Computed values

- Pd2SiGe2 (Cm): DFT (r2SCAN) electronic DOS in a window of about ±0.2 eV centered on the Fermi energy 0.377 states/eV per atom
- MgGa2SiSb4 (I-42m): DFT (PBEsol) (remark: doubtful: two programs disagree under PBEsol) c-axis lattice thermal conductivity at 300 K 10.19 W m⁻¹ K⁻¹